At the r²SCAN ΔSCF on r²SCAN+rVV10 geometries level, a C atom (bonded to H and 2 N; C-N 1.33 to 1.35 Å) of intact adsorbed 1,2,4-triazole on clean TiN(100) (surface coverage 0.86 nm⁻²) (remark: its lab check passed, but had no case like this) shows a BE(C 1s) relative to the Fermi edge with single-line experimental calibration of 286.52 eV.
According to B2GP-PLYP-D3(BJ)//ωB97X-D3(BJ), the gas-phase dissociative ionization e⁻ + SnMe3(OH) → SnMe3⁺ + OH + 2 e⁻ (remark: not checked against measurements) has a thermochemical reaction threshold ΔE(0 K) of 10.36 eV.
At the PW6B95-D3(BJ)//ωB97X-D3(BJ) level, the metathesis reaction VCl4 + AlH3 → VHCl3 + AlH2Cl in the gas phase (remark: not checked against measurements) shows a Δ_rH(298 K) of -29.0 kJ/mol.
According to PBE0-D3(BJ)//ωB97X-D3(BJ), an intermediate of the gas-phase ligand exchange MoI4 + AlH3 → MoHI3 + AlH2I (triplet, with both the old and the new bonds, off the path) (remark: not checked against measurements) has a relative enthalpy at 298 K (vs. separated reactants) of -114.3 kJ/mol.
According to ωB97X-D3(BJ), the gas-phase protolysis MoH2Cp2 + HCl → MoHCp2Cl + H2 has a length of the new H-H bond in the second product of 0.76 Å and a Mayer bond order (MBO) of the H–H bond formed in the second product of 1.00.
At the ωB97X-D3(BJ) level, gaseous GeCl3(OEt) (name: trichloro(ethoxy)germane) shows a zero-point energy correction of 2.061 eV.
According to r²SCAN+rVV10, the ligand transfer F* + SiCl4 → Cl* + SiFCl3, which hands Cl to a top La atom (originally bonded to 9 F; already with 2 Cl in place of as many F) on LaF3(0001) slab (1.33 nm² slab cell) has a ΔZPE_ads (before reaction) of 0.02 eV.
According to LAK on r²SCAN geometries, an O vacancy holding one H (charge 0; as H on metal; the missing O was bonded to 2 In, 1 Ga and 1 Zn; nearest metals Zn at 1.9 Å, In at 1.9 Å, Zn at 2.7 Å, In at 2.7 Å and In at 3.5 Å) in In-Ga-Zn oxide (amorphous, 4:1:1 metal atomic ratio) (remark: not checked against measurements; a learned potential made the glass; it may ionize in a larger cell; this form is never the stable one in HSE06) has a standard deviation σ of the entire In, Ga and H hyperfine pattern in ESR of 153.9 mT, an rms EPR linewidth ΔB_rms (whole pattern, In, Ga and H hyperfine structure, top-contributing nucleus left out) of 11.9 mT and a normalized participation ratio of the spin density (~170-atom cell) of 0.056.
At the HSE level, intact Si–Si bond close to the Si4O5N2/Si(001) interface (1.0 Å into the Si from interface 1, at a site bonded to 1 O + 3 Si, Fermi level at the VBM of Si) (remark: one site in one model; not checked against measurements) shows a formation energy referenced to the neutral as-built site, charge state +2 of 1.33 eV and a formation energy referenced to the neutral as-built site, charge state 0 of 0.00 eV.
At the ωB97M-V/SMD//B3LYP-D4 with no outer waters level, the reaction [Ni(H2O)6]²⁺ + C7H4O3²⁻ ⇌ [Ni(C7H4O3)(H2O)4] + 2 H2O in aqueous solution (ligand, in any protonation state: salicylate) (remark: this method missed its lab check; the method's mean absolute error on like measurements is 8.1 log units) shows a log10 of the complex formation constant at 25 °C of 20.4 and a standard reaction Gibbs energy at 25 °C of -116.4 kJ/mol.
At the ωB97M-V/SMD//B3LYP-D4 level, the second transition state in the aqueous cleavage of the In-Sb bond of In(OH)2(H2O)-SbH2 (a cluster model of InSb) by acid hydrolysis with H3O⁺ (3 further explicit waters, etchant at 1 mol/L, hydrolysis; at this point: In-Sb breaks) shows an In(central)–Sb(leaving) Wiberg index of 0.21, an IAO partial charge of the central In of 1.61 e and a q_IAO(leaving Sb) of 0.42 e.
According to RPBE-D3//r²SCAN+rVV10, octafluorocyclobutane adsorbed on fluorinated monoclinic HfO2(-111), with 18.3 F per nm² (intact molecule, surface coverage 0.76 nm^-2) (remark: not checked against measurements; the surface is metastable, as it has a lower form) has an E_ad (negative values indicate attraction to the surface) of -0.13 eV.
According to r²SCAN, S substituting for Si in 4H-SiC [P6_3mc, hexagonal] (k-type Si site, M = 0 μB (q = 0), M = 1 μB (q = -1), metastable structure at q = 0) (remark: such energies were too low in their lab check) has an E_abs for electron photoemission to the conduction band from q = -1 (vertical) of 0.72 eV and a vertical photoluminescence energy for hole capture at charge -1 of 1.89 eV.
According to r²SCAN, the metal atom (of those within 4 Å) whose 1s level changes most at an O vacancy (charge +2) in a-InGaZnO4 (cooling rate 3 K/ps) (remark: such values missed their lab check; a learned potential made the glass; some sites include a lasting rearrangement of the glass) has a ⁶⁷Zn nuclear quadrupole coupling constant C_Q (mean absolute value, 11 sites with Zn in that position) of 38.1 MHz, a lower end of the range of ⁶⁷Zn C_Q magnitudes across 11 sites occupied by zinc of 19.8 MHz, a highest absolute value of C_Q(⁶⁷Zn) across 11 Zn-occupied sites of 54.8 MHz, a standard deviation (1σ) of the magnitude of the ⁶⁷Zn quadrupolar coupling constant C_Q over 11 Zn sites of 12.6 MHz, a size of the quadrupole coupling C_Q of ⁶⁷Zn (mean over the 4 sites where it's bonded to 3 O) of 52.0 MHz and a size of the quadrupole coupling C_Q of ⁶⁷Zn (mean over the 7 sites where it's bonded to 4 O) of 30.1 MHz.
According to ωB97M-V/SMD//B3LYP-D4 with no outer waters, the aqueous C6H4O2²⁻ ion (singlet; ligand, in any protonation state: catecholate) has a highest occupied orbital eigenvalue ε_H of -6.271 eV, a lowest unoccupied MO energy (orbital may be spatially diffuse) of 1.374 eV, a ΔG_solv (implicit solvent) of -926.7 kJ/mol and a molecular dipole moment referenced to the center of mass of 12.17 D.
At the HSE level, a regular Al-O bond near the interface of Al2O3 on GaN(0001) (1.6 Å into the amorphous Al2O3 from interface 1, the Ga face, (0001), of GaN against Al2O3, total charge 0, reaction: among the atoms of Al-O + HF, a step that breaks O-Al, Al-O and O-Al and forms Ga-O, O-Al, O-Al, O-Al, Al-O and Al-F) (remark: one path at one site in one model; not checked against measurements) shows a ΔE = E_final − E_initial of -0.26 eV.
At the PBE0-D3(BJ)//ωB97X-D3(BJ) level, the gas-phase dissociative electron attachment e⁻ + ZnCpEt → ZnCp + C2H5⁻ (remark: not checked against measurements) shows a thermochemical reaction threshold ΔE(0 K) of 3.08 eV.
According to DD-PBE0 on HSE06 geometries, H at an interstitial site adjacent to a N-on-O antisite defect in sinoite (Si2N2O) (charge +1, spin 1/2, about Cs symmetry, nucleus: Si with 1 O at 1.62 Å and 3 N at 1.72 to 1.73 Å, 3.84 Å from the atom with the most spin, mean of 2 alike) has a site spin magnetisation (Voronoi-cell integration) of 0.000 electrons.
At the r²SCAN+rVV10 level, B4-type GaN with 50% of its cation sites occupied by Sc, columnar dopant ordering along the c axis (relaxed lattice, Ga24Sc24N48 simulation cell) (remark: not checked against measurements) shows a longitudinal sound velocity v_33^D of 6.86 km s⁻¹.
At the r²SCAN level, S at the (10-12)[1-210] symmetric tilt grain boundary in hcp Ru (one solute atom per 0.69 nm²) (remark: only its sign was checked against measurements) shows a Rice-Wang change in work of separation per solute atom, solute left in its as-cleaved position (negative if embrittling) of -1.36 eV and a change in work of separation per unit area (solute left in its as-cleaved position) of -0.32 J/m2.
At the RPBE//r²SCAN+rVV10 level, the reaction Y* + 3 F* + CH4(g) → Y vacancy + YF2(CH3)(g) + HF(g) at a top Y atom (originally bonded to 3 O and 3 F) on F-covered bixbyite Y2O3(111) with 3.1 F atoms per nm² (1.94 nm² slab cell) (remark: r2SCAN+rVV10 missed its lab check on which materials etch) shows a ΔE_rxn per atom removed (overall reaction) of 8.75 eV.
According to a collision-limit estimate on CCSD(T)//PBE0-D3(BJ), the gas-phase reaction ReCp(CO)2(PEt3) → ReCp(CO)2 + PEt3 (remark: not checked against measurements) has a log10(k∞,max/s⁻¹) at 200 °C of -13.3, a log10(k∞,max/s⁻¹) at 300 °C of -7.5 and a log10(k∞,max/s⁻¹) at 400 °C of -3.3.
At the r²SCAN+rVV10 level, the reaction pyridine → C5H4N* + H* (by C-H scission) on amorphous WO3 surface bearing 4.1 OH groups per square nanometer, a model of the native oxide on W metal (in-plane cell area 1.46 nm²) (remark: one patch of a glass that a learned potential made) shows a H–O separation at the saddle point for the bond that forms of 1.16 Å, a C–W separation at the saddle point for the bond that forms of 2.45 Å, a d_TS(C–H) of the bond cleaved in the reaction of 1.46 Å and a minimum possible magnitude of the transition state's imaginary frequency of 1126 cm^-1.
According to optB88-vdW//rev-vdW-DF2, AlBrCl3* on γ-TiAl(110) with Al termination (remark: the same calculation in rev-vdW-DF2 missed its lab check) has a formation energy relative to Al(s), HBr(g), HCl(g) and H2(g) of -6.44 eV.
At the rev-vdW-DF2 level, one iodine atom replacing a host atom 4.0 Å beneath the (111) face of ferromagnetic nickel shows a signed vertical distance of I above the clean slab's top atoms of -3.93 Å, an I off-centering distance of 0.08 Å, a nearest-neighbor I–Ni distance of 2.53 Å, a net Bader charge of I of 0.11 e, a change in the slab's magnetic moment of -2.6 μB and a maximum atomic displacement d_max in the host of 0.20 Å.
At the RPBE-D3//r²SCAN+rVV10 level, HF/F-covered GaN(0001), 3 F per 4 top Ga (intact molecule, surface coverage 0.95 nm^-2) (remark: not checked against measurements; partly dissociated, with a bond stretched by over 18%; the slab has an unscreened polarization field; a bond of the surface opens) shows an E_ad (negative values indicate attraction to the surface) of -0.86 eV.
According to HSE, an O vacancy near the interface of amorphous Al2O3 on amorphous In3GaZn2O8 (1.2 Å into the amorphous Al2O3 from interface 1, at a site bonded to 3 Al) (remark: one site in one model; one charge is only metastable; not converged with the cell's size; a lower structure may be missing; this method missed its lab check; includes rebonding) has a vertical transition level relative to the a-In3GaZn2O8 valence band maximum, q = +1 → +2 of 1.15 eV, a structural relaxation energy after vertical charging, q = +1 to q = +2 of 4.33 eV and a 1D configuration coordinate offset ΔQ, charge states +2/+1 of 20.7 amu^½ Å.
At the ωB97M-V//PBE0-D3(BJ) level, the gas-phase reaction Hf(NMe2)3(OiPr) → Hf(NMe2)3 + OiPr (remark: not checked against measurements) shows a bond dissociation energy at 298 K (as an enthalpy) of 515.9 kJ/mol, a reaction Gibbs free energy at 298 K and 1 bar of 464 kJ/mol, a reaction Gibbs free energy at 500 K and 1 bar of 426 kJ/mol and a reaction Gibbs free energy at 700 K and 1 bar of 388 kJ/mol.
According to r²SCAN+rVV10, the reaction N-Hf(NH2)2(NMe2)* + NH3 → N-Hf(NH2)3* + HNMe2 (co-reactant's ligand exchange; following N-H* + Hf(NMe2)4 → N-Hf(NMe2)3* + HNMe2 and then N-Hf(NMe2)3* + NH3 → N-Hf(NH2)(NMe2)2* + HNMe2 and then N-Hf(NH2)(NMe2)2* + NH3 → N-Hf(NH2)2(NMe2)* + HNMe2; the grafted Hf is bonded to one N, one NH and one NH2 of the surface) on β-Si3N4(0001) with mixed NH2 (6.0 per nm²) and NH (6.0 per nm²) termination (in-plane supercell area 1.50 nm²) (remark: not checked against measurements) has a precursor-state adsorption energy before reaction (negative = bound) of -0.73 eV, an energy of the separated products relative to the separated reactants of 0.32 eV, a reaction energy at the most stable site found, from separated reactants to separated products of 0.15 eV, a reaction energy from separated reactants to adsorbed products, before desorption of -0.49 eV and a product desorption energy of 0.82 eV.
At the PBE0-D3(BJ)/SMD//B3LYP-D4 level, the hydrolytic breaking of the Si-Si bond by aqueous acid (H3O⁺) in silicon modeled as the cluster Si(SiH3)2(OH)-SiH3 (adduct-free direct pathway, 1 M etchant, 3 added explicit waters) (remark: this method missed its lab check; probably too high, as the hydronium must stay beside the bond) shows a G(reactant complex) − G(separated reactants) at 25 °C of 21.7 kJ/mol, a ΔG‡ relative to separated reactants (Si-O forming, Si-Si breaking, 3 H transfers, 25 °C) of 159.8 kJ/mol and a Gibbs free energy change from the separated reactants to the product complex at 25 °C of -28.6 kJ/mol.
According to LDA on r²SCAN+rVV10 geometries, Gd substituting for Hf at the 180° domain wall on (100) in ferroelectric orthorhombic (Pca2_1) HfO2 (tetragonal order retained and polar layers in registry across the DW, defect charge -1, site (0.5, 0, 0.5) of the nonpolar reference cell, 1 defect/51 Å² of DW) (remark: not checked against measurements; uncorrected for its images' field, which can attract the wall) has a magnitude of the defect energy difference between the two domains of 0.001 eV.
At the r²SCAN+rVV10 level, tricarbonyl(cycloheptatriene)molybdenum adsorbed on a full inhibitor layer of bis(dimethylamino)dimethylsilane (bound by SiMe2(NMe2)2 → SiC4H12N* + C2H6N*; 1.3 per nm²), less one molecule per cell, on bare W(110) surface (in-plane cell area 1.48 nm²) (remark: the adsorbed molecule has taken so much charge that it has all but reacted) shows a shortest Mo–W distance between the molecule and the surface (Mo in the molecule, W in the surface) of 2.60 Å, a shortest C–W distance between the molecule and the surface (C in the molecule, W in the surface) of 2.07 Å, a Mo height of the precursor above the pristine layer's top heavy atom of -1.4 Å and an adsorbate net charge from Bader analysis of -3.29 e.